compound; symmetry; method; calculated Eg [eV]
Mg3Pb3Se5Te; P3m1; PBEsol0; 2.04